[MS-PBEl] MnGaGe (P4/nmm), -3.6% biaxial strain in the (100) plane, other dimensions held: calculated energy band gap = 0.00 eV
[HSE06+BSE] magnesium dibromide (MgBr2) (R-3m): 589 nm refractive index with excitonic contributions included = 2.023
[DFT-LDA] CdAg6Al (P-6m2): density of states N(E) averaged over approximately EF ± 0.2 eV = 0.333 states/eV per atom
[MACE-MPA-0 (machine-learned potential)] Ge4 Ni2 Ti1 Zr1 (P4mm): bulk modulus B = 118 GPa
[DFT (PBEsol)] Ga1 Rh1 Sr1 (P4/nmm) (remark: doubtful): room-temperature resistivity = 47.9 μΩ·cm
[BLYP] Ba3 In1 O1 (Pm-3m), (001)-plane biaxial strain: +1%: density of states N(E) averaged over approximately EF ± 0.2 eV = 0.992 states/eV per atom, strain energy = 0.829 meV atom⁻¹, average in-plane stress (σxx + σyy)/2 (tensile > 0) = 0.372 GPa
[r2SCAN meta-GGA] barium tritelluride (BaTe3) (C2/m): average distance from the Te site to its first coordination shell = 2.997 angstrom
[PET-OMat-S+D3(BJ) (machine-learned potential)] B7N5P2 (I-4m2): mean atomic volume = 7.3 Å³ per atom
[HISS] Br1 Ge1 Sr1 (R-3m): effective mass of electrons = 0.10 m_0
[DFT (PBEsol)] MgGdPtGe2 (I-4m2): density of states N(E) averaged over approximately EF ± 0.2 eV = 0.275 states/eV per atom, electron spin polarization in an energy window around EF = -25.55 %, maximum local spin moment = 6.986 Bohr magnetons
[HSE06 hybrid DFT] Bi2 Cs1 F7 (Cmmm): mean atomic volume = 19.9 Å³ per atom
[WC] Mn1 Pt1 (P4/mmm), (110)-plane biaxial strain: +1.5%: density of states N(E) averaged over approximately EF ± 0.4 eV = 0.499 states/eV per atom, maximum local spin moment = 3.658 Bohr magnetons; vs experiment: unstrained Mn1 Pt1 (tetragonal, P4/mmm): ordered moment = 4.3 μB (for Mn, 290 K)